At the LAK on r²SCAN geometries level, InAlP2 (P-4m2) doped with beryllium to 3.4×10²⁰ cm⁻³ (3.12% of the aluminum sites) (ordered alloy, neutral dopants in a periodic supercell, undoped r2SCAN lattice parameters, without SOC) (remark: the same calculation in HSE06 missed its lab check) shows an optical m* for p-type carriers of 0.638 m₀ and a bare free-carrier plasmon energy of 0.857 eV.

According to LAK on r²SCAN geometries, an O atom (bonded to 3 Ga; 3.68 Å from the defect) at interstitial H (charge +1; as a hydroxyl; nearest metals Ga at 2.4 Å, Ga at 2.4 Å, Ga at 2.8 Å, Ga at 3.0 Å and Ga at 3.3 Å) in amorphous form of Ga2O3 (remark: such values missed their lab check; a learned potential made the glass) has a ¹⁷O C_Q of 5.55 MHz.

At the rev-vdW-DF2 level, the reaction H2* → 2 H* on Al-terminated γ-TiAl(110) precovered with 8.8 H per nm² (supercell area of 1.37 nm²) (remark: not checked against measurements) shows a ΔE of reaction with adsorbates at infinite separation of -0.34 eV.

At the HSE06 on r²SCAN geometries level, an O atom (bonded to 2 In and 2 Ga; 3.51 Å from the defect) at an O vacancy (charge 0; the missing O was bonded to 4 In; nearest metals In at 1.8 Å, In at 1.9 Å, In at 2.4 Å, In at 2.5 Å and Ga at 3.5 Å) in amorphous In-Ga oxide (In:Ga = 2:1) (remark: such values missed their lab check; a learned potential made the glass; the sign means little, as η is near 1) shows a ¹⁷O C_Q of -2.97 MHz.

At the ωB97M-V//ωB97X-D3(BJ) level, the gas-phase dissociative ionization e⁻ + Co(NH2)(iPr-amd) → Co(NH2)⁺ + iPr-amd + 2 e⁻ (iPr-amd: N,N'-diisopropylacetamidinato) (remark: not checked against measurements) shows a 0 K thermochemical limit for the reaction of 11.25 eV.

According to DD-RSH-CAM, the Hf_Zn defect in ordered Mg0.5Zn0.5Se in P-4m2 (alloy with an ordered atomic arrangement) has a d_min(Hf–Se), q = +2 of 2.52 Å, a Hf displacement from the ideal lattice site, charge state +2 of 0.00 Å, a d_min(Hf–Se), q = +1 of 2.58 Å, a Hf displacement from the ideal lattice site, charge state +1 of 0.01 Å, a d_min(Hf–Se), q = 0 of 2.54 Å and a Hf displacement from the ideal lattice site, charge state 0 of 0.44 Å.

At the HSE06 on r²SCAN geometries level, an O atom (bonded to 2 In and 2 Zn; 3.47 Å from the defect) at an O vacancy holding two H (charge 0; as one H on metal and a hydroxyl; the missing O was bonded to 2 In and 1 Ga; nearest metals Ga at 1.9 Å, In at 2.3 Å, In at 2.5 Å, Zn at 3.2 Å and Zn at 3.8 Å) in amorphous In-Ga-Zn-O (In:Ga:Zn = 5:1:6) (remark: such values missed their lab check; a learned potential made the glass; it may ionize in a larger cell) shows a ¹⁷O C_Q of 1.62 MHz.

At the harmonic transition-state theory on RPBE//rev-vdW-DF2 level, the reaction Si2H6* + F* → SiH3SiH2* + HF* on Si-terminated TaSi2(10-12) precovered with 15.7 F per nm² (1.53 nm² cell) (remark: the surface itself rearranges; the layer rearranges into a lower form than its reference; an adsorbed state may be short-lived; the layer has a lower arrangement that the search missed; the search may have missed a lower arrangement of the layer; may include a further rebuilding of the surface) shows a log10 of the site-normalized backward rate constant in s⁻¹ at unit coverages, 300 °C of -3.9.

At the DD-PBE0 on HSE06 geometries level, Al on In's site next to Ga on In's site in bixbyite In2O3 in Ia-3 (charge +1, spin 1/2, on the In site with 6 O at a mean 2.18 Å and the In site with 6 O at a mean 2.19 Å, about C1 symmetry, nucleus: In with 6 O at 2.12 to 2.35 Å, 2.35 Å from the atom with the most spin) (remark: the isotropic part lacks core polarization) shows an A_iso(¹¹⁵In) of -35.6 MHz and an anisotropic ¹¹⁵In hyperfine interaction constant b (A∥ = a + 2b) of -2.05 MHz.

According to r2SCAN meta-GGA, the Mg_C-V_C complex in C in Fd-3m (total magnetization (μB): 3 for q = -1, 2 for q = -2) (remark: the spin is unsure) has a total mass-weighted distortion ΔQ (-1/-2) of 0.39 amu^½ Å and a max. atomic displacement, -1/-2 of 0.04 Å.

At the r2SCAN meta-GGA level, Te on P's site at the In core of the 90° Shockley partial in InP in F-43m (Burgers vector 1/6⟨112⟩, line along ⟨110⟩, glide plane (111), core structure: glide set, with the double-period reconstruction, one defect per 16.7 Å of line) (remark: this method missed its lab check in Si; includes the potential of a charged line, which depends on the cell) shows a binding energy to the dislocation (positive = attractive) at a Fermi level 0.54 eV above the VBM of 0.54 eV and a binding energy to the dislocation (positive = attractive) at a Fermi level 1.03 eV above the VBM of 0.54 eV.

According to HSE06//r²SCAN+rVV10, GaN(10-10) with NH2 singly capping each uppermost Ga and H singly capping each uppermost N, at an adsorbed HCl loading of 2.0 per nm² (0.99 nm² supercell) has a valence band maximum of the slab's upper half relative to vacuum of -6.75 eV and a LUMO level of the upper half of the slab relative to vacuum of -3.15 eV.